compound & space group & case & theory & remark & result \\
\hline
SiCl3 & C2/m & +2.25% shear strain between [010] and [100] & MACE-MPA-0+D3(BJ) (machine-learned potential) & - & elastic strain energy 0.235 meV/atom; τ 0.105 GPa \\
CuIn$_3$As$_2$Se$_2$ & P$\bar{4}$m2 & -1.5% uniaxial strain along [110] & PBEsol & - & elastic strain energy 0.695 meV/atom \\
Hf$_5$CN$_4$ & R$\bar{3}$m & -1% uniaxial strain along [0001] & SevenNet-l3i5 (machine-learned potential) & - & elastic strain energy 1.062 meV/atom; longitudinal stress in uniaxial tension (+) or compression (−) -2.863 GPa \\
Al$_2$GaP$_3$ & Cc & +1.5% biaxial strain in the (001) plane & r2SCAN+D3(BJ) & - & elastic strain energy 5.609 meV/atom; average in-plane stress (tensile positive) 2.966 GPa \\
TaNb$_5$As$_2$P$_4$ & Imm2 & -0.5% uniaxial strain along [001] & SevenNet-0 (machine-learned potential) & - & elastic strain energy 0.175 meV/atom; longitudinal stress in uniaxial tension (+) or compression (−) -0.683 GPa \\
La$_3$Ti$_2$AlO$_9$ & P$\bar{3}$m1 & +3% shear strain between [0001] and [11-20] & SevenNet-0 (machine-learned potential) & - & elastic strain energy -2.921 meV/atom; τ 1.835 GPa \\
GeS & R3m & +1.5% biaxial strain in the (0001) plane & PET-OMat-S (machine-learned potential) & - & elastic strain energy 2.333 meV/atom; average in-plane stress (tensile positive) 1.071 GPa \\
Zr$_3$Te$_2$S & R32 & -0.8% biaxial strain in the (0001) plane & PET-OMat-S (machine-learned potential) & - & elastic strain energy 1.349 meV/atom; average in-plane stress (tensile positive) -1.236 GPa \\
ordered NbAs$_{0.75}$P$_{0.25}$ & C2 & +1.6% biaxial strain in the (010) plane & PBEsol & - & elastic strain energy 8.958 meV/atom; average in-plane stress (tensile positive) 5.420 GPa \\
ordered PdGe$_{0.5}$Si$_{0.5}$ & Pmc2$_1$ & +5.4% shear strain between [001] and [100] & PET-MAD-S 1.6 (machine-learned potential) & - & elastic strain energy 9.556 meV/atom; τ 3.666 GPa \\
PbZnSnSe4 & I-4 & -1% uniaxial strain along [001] & r²SCAN & - & elastic strain energy 0.239 meV/atom; longitudinal stress in uniaxial tension (+) or compression (−) -0.245 GPa \\
BaSrZr$_2$O$_6$ & P4/mmm & -1.6% biaxial strain in the (110) plane & MACE-MPA-0+D3(BJ) (machine-learned potential) & - & elastic strain energy 7.352 meV/atom; average in-plane stress (tensile positive) -5.083 GPa \\
Hf$_2$TiS$_3$Se$_3$ & Cm & -0.75% biaxial strain in the (001) plane & r2SCAN+D3(BJ) & - & elastic strain energy 1.484 meV/atom; average in-plane stress (tensile positive) -1.269 GPa \\
Ag$_7$In$_3$ & P3m1 & -2.25% biaxial strain in the (0001) plane & PBE+D3(BJ) & doubtful & elastic strain energy 9.299 meV/atom \\
Mn$_2$AsPS$_6$ & - & 2D sheet, +1.5% biaxial strain in its plane & SevenNet-l3i5 (machine-learned potential) & - & elastic strain energy 2.768 meV/atom; mean normal membrane stress (tension positive) 0.944 N/m \\
ZrTi$_5$N$_4$O$_6$ & Cm & -1% biaxial strain in the (001) plane & MACE-MPA-0+D3(BJ) (machine-learned potential) & - & elastic strain energy 2.641 meV/atom; average in-plane stress (tensile positive) -3.577 GPa \\